1. K2TlY2ScS6 in C2/m, gap: HSE06, wavelength: 193, period: 100, width: 30, height: 150: Meep, on r2SCAN with the gap of HSE06 wire-grid extinction ratio (ER) at λ = 193 nm 26.7 dB, transmission of the wire grid at 193 nm 28 %